Simulation summary

monoclinic GaInBr6 in C2, No. 5 / r²SCAN+D3(BJ) / volume per atom: 29.6 A^3/atom
hexagonal Pb2SeTe in P-6m2, No. 187 / DFT-LDA / volume per atom: 37.2 A^3/atom
In5N2PAs2 in R3m, +0.8% biaxial strain in the (0001) plane / hybrid DFT (HSE06) / volume per atom: 22.5 A^3/atom
rhombohedral Zn3Mg2Se4Te in R3m, No. 160, -2.4% axial strain in the [1-100] direction / SevenNet-l3i5 (machine-learned potential) / volume per atom: 26.0 A^3/atom